Simulation summary

Mn-substituted β-Ga2O3 (C2/m, Mn on Ga sites, Mn/(Mn+Ga) = 4.17 at.%, 1.6×10²¹ cm⁻³), periodic array of neutral dopants, site beside 6 O, at the undoped r2SCAN lattice, second-lowest competing form, site symmetry m / DFT-r2SCAN (remark: not checked against measurements) / energy relative to the preferred form with site symmetry m: 0.57 eV / mean nearest-neighbor distance of Mn: 1.972 Å / shortest nearest-neighbor distance of Mn: 1.915 Å / longest nearest-neighbor distance of Mn: 2.034 Å / displacement of Mn from the lattice site: 0.06 Å / magnetic moment per dopant: 2 μB